PBEsol predicts that the band of the antisymmetric N-C stretch of CH3 bonded to N (mixed with the rock of CH3 bonded to N; 3 modes per cell) at the reacting site after the step O-H* + Mo(NMe2)4 → O-Mo(NMe2)3* + HNMe2 on α-cristobalite SiO2(101) with 4.9 single silanols per nm² (1.6 nm² cell) (remark: not checked against measurements; the product may have lower forms; rough, from few k-points) has an in-plane IR intensity per cell (x + y) of 73 km/mol.